Calculated properties

## B2 CuGd
HSE06 results
magnetic moment: 3.64 μ_B/atom